First-principles data

Crystal  Symmetry  Functional  ε″ (interband, 0.5 eV)  ε″ (interband, 0.75 eV)  ε″ (interband, 1 eV)  ε″ (interband, 1.25 eV)  ε″ (interband, 1.5 eV)  ε″ (interband, 2 eV)
tetragonal Mn5B3  I4/mcm, no. 140  r²SCAN  68  48  44  39  32  27